Computed values

When Mg6In2N (P4/mmm) is calculated with GGA-PBEsol, the volume is 19.0 Å³ per atom. When LaIn2 (Imma) is calculated with PET-OMAD-S (machine-learned potential), the volume is 27.5 Å³ per atom. When K2AuAgS2 (C2/m) is calculated with SevenNet-l3i5 (machine-learned potential), the volume is 33.0 Å³ per atom. We ran GGA-PBEsol on CsLi2Bi (Pmmn) and found that its volume is 32.4 Å³ per atom.